r2SCAN meta-GGA predicts that a cubic TiP2O7(100) slab (Pa-3, cubic) has an ionization energy of 9.01 eV.